r²SCAN+U predicts that K3V(PO4)2 (P-3m1) has a mean Bader charge on potassium atoms of 0.87 e, a mean Bader charge on vanadium atoms of 2.08 e, a mean Bader charge on phosphorus atoms of 3.87 e and a mean Bader charge on oxygen atoms of -1.55 e. r²SCAN+U gives monoclinic CaCrO₅P (C2/c) a mean Bader charge on calcium atoms of 1.64 e, a mean Bader charge on chromium atoms of 1.93 e, a mean Bader charge on phosphorus atoms of 3.87 e and a mean Bader charge on oxygen atoms of -1.49 e. r²SCAN+rVV10 predicts that Ta2SiTe4 (P21/c) has a mean Bader charge on tantalum atoms of 1.15 e, a mean Bader charge on silicon atoms of -0.11 e and a mean Bader charge on tellurium atoms of -0.55 e. r²SCAN predicts that tetragonal V₂Pt₉Al intermetallic (P4/mmm) has a mean Bader charge on vanadium atoms of 1.43 e, a mean Bader charge on platinum atoms of -0.55 e and a mean Bader charge on aluminum atoms of 2.13 e. r²SCAN+rVV10 gives triclinic C₅H₇I₃N₂ (P1̄) a mean Bader charge on carbon atoms of 0.31 e, a mean Bader charge on hydrogen atoms of 0.26 e, a mean Bader charge on nitrogen atoms of -1.32 e and a mean Bader charge on iodine atoms of -0.25 e. r²SCAN+rVV10 gives triclinic C₁₀H₁₀CaO₈S₂ (P1̄) a mean Bader charge on calcium atoms of 1.69 e, a mean Bader charge on hydrogen atoms of 0.31 e, a mean Bader charge on carbon atoms of -0.05 e, a mean Bader charge on oxygen atoms of -1.39 e and a mean Bader charge on sulfur atoms of 3.39 e. r²SCAN gives orthorhombic Li₂PdO₂ (lithium palladium oxide) (Immm) a mean Bader charge on lithium atoms of 0.89 e, a mean Bader charge on palladium atoms of 0.72 e and a mean Bader charge on oxygen atoms of -1.25 e. r²SCAN+rVV10 predicts that monoclinic EuRbGeS₄ (P2₁) has a mean Bader charge on rubidium atoms of 0.84 e, a mean Bader charge on europium atoms of 1.79 e, a mean Bader charge on germanium atoms of 1.40 e and a mean Bader charge on sulfur atoms of -1.01 e. r²SCAN predicts that cubic InV₄Se₈ (indium vanadium selenide) (F4̄3m) has a mean Bader charge on indium atoms of 1.13 e, a mean Bader charge on vanadium atoms of 1.40 e and a mean Bader charge on selenium atoms of -0.84 e. r²SCAN predicts that tetragonal Sc₃RhGa₂ intermetallic (P4/mmm) has a mean Bader charge on scandium atoms of 1.47 e, a mean Bader charge on rhodium atoms of -1.77 e and a mean Bader charge on gallium atoms of -1.31 e. r²SCAN+U+rVV10 predicts that nchwaningite (Mn₂SiO₃(OH)₂·H₂O) has a mean Bader charge on manganese atoms of 1.56 e, a mean Bader charge on hydrogen atoms of 0.61 e, a mean Bader charge on silicon atoms of 3.31 e and a mean Bader charge on oxygen atoms of -1.48 e. r²SCAN predicts that tetragonal Ru₄Rh₅ intermetallic (I4/mmm) has a mean Bader charge on ruthenium atoms of 0.15 e and a mean Bader charge on rhodium atoms of -0.12 e.